When I substituting for Te (next to 3 Mo) in MoVS3Te (P3m1) (16.7% I) is calculated with hybrid DFT (HSE06), the total spin moment per cell is 7.444 μB and the largest atomic spin magnetic moment is 1.520 μB.

We ran r²SCAN+D3(BJ) on CaPdIn4 (Cmcm, #63) and found that its mean density of states in a window of roughly ±0.4 eV centred on E_F is 0.334 states/eV per atom.

When V2MnCo9 (P4/mmm, #123) is calculated with DFT (PBEsol), the a is 3.454 Å and the c-axis lattice parameter is 10.38 Å.

We ran hybrid DFT (HSE06) on CaCu3Si3GeO12 (R-3, #148) and found that its ρ is 5.612 g cm⁻³, its average distance from each atom to its closest neighbor is 1.855 Å, its a is 9.901 Å, its c-axis lattice parameter is 6.060 Å, its average distance from Ge to its 6 nearest neighbors is 1.881 Å and its average distance from Si to its 6 nearest neighbors is 1.806 Å.